compound, symmetry, system, method, result
CuAl2-type Ta2Ni, I4/mcm, -, r2SCAN, B0 230 GPa
Ti6Rh2Mn3Co, "I4mm, #107", -, PBEsol, B0 206 GPa
BaBeAsH, "P3m1, #156", -, MACE-MPA-0 (machine-learned potential), B0 57 GPa
TiCuAl2, P4/mmm, -, OFR2, formation enthalpy -0.4 eV atom⁻¹
wurtzite MgTe, -, (0001) plane strained biaxially by +3%, LAK, "energy difference ΔE with respect to the unstrained lattice 13.08 meV/atom; average in-plane normal stress (+ tensile, − compressive) 1.954 GPa"
V6Nb, "R-3, #148", -, BEEF-vdW, density of states N(E) averaged over approximately EF ± 0.2 eV 1.697 states/eV per atom
InGa3P4, "Pm, #6", pressurized to 6 GPa, PBE0, calculated Eg^dir 2.688 eV
Cd3HgSSe3, Pm, -, PBEsol, atomic volume 27 A^3/atom